Q: What does HSE give for Hf incorporated on the La sublattice (Hf_La) in hexagonal lanthanum oxide (P-3m1) (global-minimum configuration found for each charge state) (remark: not checked against measurements)?
A: The change in charged-state formation energy at E_F = VBM, q = +1, hydrostatic ΔV/V = -1.5% is -13 meV, the change in charged-state formation energy at E_F = VBM, q = +1, hydrostatic ΔV/V = +1.5% is -7 meV, the E_form(ε_biax = -2%) − E_form(ε_biax = 0), (001) plane, q = +1, E_F = E_V is -286 meV, the E_form(ε_biax = +2%) − E_form(ε_biax = 0), (001) plane, q = +1, E_F = E_V is 268 meV, the formation energy at -1% strain under [100] uniaxial stress relative to the unstrained crystal, charge state +1, energetically most favourable orientation, Fermi level at the valence band maximum is 0 meV and the formation energy at +1% strain under [100] uniaxial stress relative to the unstrained crystal, charge state +1, energetically most favourable orientation, Fermi level at the valence band maximum is 25 meV.

Task: estimate the a collision-limit estimate on ωB97M-V//PBE0-D3(BJ) result for the gas-phase reaction HfF3(OH) → HfF3 + OH (remark: not checked against measurements).
Answer: maximum possible log10 k∞ at 200 °C, k∞ in s⁻¹ -43.9, maximum possible log10 k∞ at 300 °C, k∞ in s⁻¹ -33.3 and maximum possible log10 k∞ at 400 °C, k∞ in s⁻¹ -25.9

Q: What does r2SCAN+rVV10 give for the band of the C-H stretch of CH2 bonded to C and N (mixed with the symmetric C-H stretch of CH3 bonded to N; the lower in wavenumber of 2 such; 2 modes per cell) at the reacting site after the step Hf(NEtMe)4 → Hf(NEtMe)3* + NEtMe* on bare p(2x2) Si(100) slab with buckled Si–Si dimers (1.2 nm² supercell) (remark: not checked against measurements; this method's intensities are noisy on Si and Ge, and weak ones by twofold or more; the product may have lower forms)?
A: The IR band intensity per simulation cell (electric field along the surface normal) is 26 km/mol.

Q: What does HSE06 (partly with r2SCAN force constants) + T-matrix and Boltzmann transport give for Al on Ge's site in zinc-blende GeSi (F-43m) (ordered model, charge -1, no free-carrier scattering, 1e20 defects/cm³) (remark: the same calculation in r2SCAN missed its lab check on dopants that give free carriers; the real, disordered material conducts heat much less well)?
A: The avg. phonon-defect scattering rate (ΔM only, f = 0.5 THz) is 0.0037 ns⁻¹, the avg. phonon-defect scattering rate (ΔM only, f = 1 THz) is 0.059 ns⁻¹, the avg. phonon-defect scattering rate (ΔM only, f = 1.5 THz) is 0.31 ns⁻¹, the avg. phonon-defect scattering rate (ΔM only, f = 2 THz) is 1.1 ns⁻¹, the avg. phonon-defect scattering rate (ΔM only, f = 3 THz) is 10 ns⁻¹ and the avg. phonon-defect scattering rate (ΔM only, f = 4 THz) is 42 ns⁻¹.